Simulation summary

DFT (r2SCAN) run on TaNbRu2Sb2 [Pm] finished: average QTAIM atomic volume of Ta = 15.8 Å^3, average QTAIM atomic volume of Nb = 15.4 Å^3, average QTAIM atomic volume of Ru = 20.1 Å^3, average QTAIM atomic volume of Sb = 22.7 Å^3
r2SCAN+rVV10 run on C36H44 [P-1] finished: average QTAIM atomic volume of C = 9.5 Å^3, average QTAIM atomic volume of H = 6.7 Å^3
r2SCAN+rVV10 run on Rb2CdGeTe4 [I-42m] finished: average QTAIM atomic volume of Rb = 27.2 Å^3, average QTAIM atomic volume of Cd = 23.5 Å^3, average QTAIM atomic volume of Ge = 19.9 Å^3, average QTAIM atomic volume of Te = 45.2 Å^3
r2SCAN+rVV10 run on NaCeCuTe3 [Cmcm] finished: average QTAIM atomic volume of Na = 10.7 Å^3, average QTAIM atomic volume of Ce = 20.7 Å^3, average QTAIM atomic volume of Cu = 16.3 Å^3, average QTAIM atomic volume of Te = 42.6 Å^3
DFT (r2SCAN) run on CaRh2In9 [P6/mmm] finished: average QTAIM atomic volume of Ca = 19.2 Å^3, average QTAIM atomic volume of Rh = 20.3 Å^3, average QTAIM atomic volume of In = 25.1 Å^3
r2SCAN+U run on CsRb2CrF6 [P-1] finished: average QTAIM atomic volume of Cs = 34.5 Å^3, average QTAIM atomic volume of Rb = 27.0 Å^3, average QTAIM atomic volume of Cr = 7.5 Å^3, average QTAIM atomic volume of F = 16.3 Å^3
r2SCAN+rVV10 run on C12H15NO4S [P-1] finished: average QTAIM atomic volume of C = 10.4 Å^3, average QTAIM atomic volume of H = 6.3 Å^3, average QTAIM atomic volume of O = 16.8 Å^3, average QTAIM atomic volume of N = 13.8 Å^3, average QTAIM atomic volume of S = 5.6 Å^3
DFT (r2SCAN) run on vanadium pentoxide [Fdd2] finished: average QTAIM atomic volume of V = 8.0 Å^3, average QTAIM atomic volume of O = 19.6 Å^3
r2SCAN+rVV10 run on SrThI6 [C2/c] finished: average QTAIM atomic volume of Sr = 20.3 Å^3, average QTAIM atomic volume of Th = 22.9 Å^3, average QTAIM atomic volume of I = 54.5 Å^3
r2SCAN+rVV10 run on Tl5AsS4Cl2 [Amm2] finished: average QTAIM atomic volume of Tl = 30.8 Å^3, average QTAIM atomic volume of As = 14.3 Å^3, average QTAIM atomic volume of S = 28.9 Å^3, average QTAIM atomic volume of Cl = 31.1 Å^3
DFT (r2SCAN) run on Fe5Co3 [Cmmm] finished: average QTAIM atomic volume of Fe = 11.1 Å^3, average QTAIM atomic volume of Co = 11.9 Å^3
DFT (r2SCAN) run on Pd7Cu4Ag [C2/m] finished: average QTAIM atomic volume of Pd = 15.5 Å^3, average QTAIM atomic volume of Cu = 11.4 Å^3, average QTAIM atomic volume of Ag = 14.9 Å^3
r2SCAN+rVV10 run on C13H13NO3 [P-1] finished: average QTAIM atomic volume of C = 9.3 Å^3, average QTAIM atomic volume of H = 6.3 Å^3, average QTAIM atomic volume of O = 16.3 Å^3, average QTAIM atomic volume of N = 11.2 Å^3
DFT (r2SCAN) run on In4Ga5Sn2 [P2/m] finished: average QTAIM atomic volume of In = 25.0 Å^3, average QTAIM atomic volume of Ga = 20.7 Å^3, average QTAIM atomic volume of Sn = 29.4 Å^3
DFT (r2SCAN) run on YPd3Ge2 [P6_3/mmc] finished: average QTAIM atomic volume of Y = 15.5 Å^3, average QTAIM atomic volume of Pd = 18.0 Å^3, average QTAIM atomic volume of Ge = 17.6 Å^3
DFT (r2SCAN) run on Ti3Zn [Pm-3m] finished: average QTAIM atomic volume of Ti = 14.3 Å^3, average QTAIM atomic volume of Zn = 21.6 Å^3
DFT (r2SCAN) run on Au2ZnGa2 [P-3m1] finished: average QTAIM atomic volume of Au = 22.7 Å^3, average QTAIM atomic volume of Zn = 13.4 Å^3, average QTAIM atomic volume of Ga = 15.1 Å^3
r2SCAN+rVV10 run on C20H6F10N2O2 [P-1] finished: average QTAIM atomic volume of C = 8.8 Å^3, average QTAIM atomic volume of H = 5.3 Å^3, average QTAIM atomic volume of O = 16.4 Å^3, average QTAIM atomic volume of N = 12.8 Å^3, average QTAIM atomic volume of F = 15.2 Å^3
DFT (r2SCAN) run on TaNb14Mo [P4/mmm] finished: average QTAIM atomic volume of Ta = 19.4 Å^3, average QTAIM atomic volume of Nb = 17.6 Å^3, average QTAIM atomic volume of Mo = 19.6 Å^3
DFT (r2SCAN) run on CoGe13Si17P [Pm] finished: average QTAIM atomic volume of Co = 17.1 Å^3, average QTAIM atomic volume of Ge = 22.5 Å^3, average QTAIM atomic volume of Si = 19.5 Å^3, average QTAIM atomic volume of P = 24.2 Å^3
DFT (r2SCAN) run on W2Co3P [P6_3/mmc] finished: average QTAIM atomic volume of W = 13.7 Å^3, average QTAIM atomic volume of Co = 9.9 Å^3, average QTAIM atomic volume of P = 12.4 Å^3
DFT (r2SCAN) run on CrAl3 [C2/m] finished: average QTAIM atomic volume of Cr = 15.7 Å^3, average QTAIM atomic volume of Al = 14.5 Å^3
r2SCAN+U run on K4NiO4 [P42/nmc] finished: average QTAIM atomic volume of K = 19.4 Å^3, average QTAIM atomic volume of Ni = 8.7 Å^3, average QTAIM atomic volume of O = 18.1 Å^3
r2SCAN+rVV10 run on Ta3NbSe2 [P4mm] finished: average QTAIM atomic volume of Ta = 16.7 Å^3, average QTAIM atomic volume of Nb = 15.7 Å^3, average QTAIM atomic volume of Se = 23.6 Å^3
r2SCAN+rVV10 run on hexagonal phosphorus pentoxide [R3c] finished: average QTAIM atomic volume of P = 3.1 Å^3, average QTAIM atomic volume of O = 17.0 Å^3
DFT (r2SCAN) run on YGeSb [Cmcm] finished: average QTAIM atomic volume of Y = 16.5 Å^3, average QTAIM atomic volume of Ge = 27.1 Å^3, average QTAIM atomic volume of Sb = 28.9 Å^3
DFT (r2SCAN) run on Ba2Pt2Sn [Immm] finished: average QTAIM atomic volume of Ba = 26.6 Å^3, average QTAIM atomic volume of Pt = 27.9 Å^3, average QTAIM atomic volume of Sn = 29.0 Å^3
DFT (r2SCAN) run on Yb2PtGe6 [Amm2] finished: average QTAIM atomic volume of Yb = 16.0 Å^3, average QTAIM atomic volume of Pt = 23.0 Å^3, average QTAIM atomic volume of Ge = 21.1 Å^3
DFT (r2SCAN) run on Zr5In2C3 [R-3m] finished: average QTAIM atomic volume of Zr = 14.0 Å^3, average QTAIM atomic volume of In = 29.4 Å^3, average QTAIM atomic volume of C = 14.9 Å^3
DFT (r2SCAN) run on Mn2Pd8S [Immm] finished: average QTAIM atomic volume of Mn = 11.0 Å^3, average QTAIM atomic volume of Pd = 16.5 Å^3, average QTAIM atomic volume of S = 13.2 Å^3
DFT (r2SCAN) run on La3ZnSi3 [Imm2] finished: average QTAIM atomic volume of La = 25.1 Å^3, average QTAIM atomic volume of Zn = 19.1 Å^3, average QTAIM atomic volume of Si = 25.8 Å^3
DFT (r2SCAN) run on YIrSi [P2_1/c] finished: average QTAIM atomic volume of Y = 14.6 Å^3, average QTAIM atomic volume of Ir = 26.3 Å^3, average QTAIM atomic volume of Si = 15.0 Å^3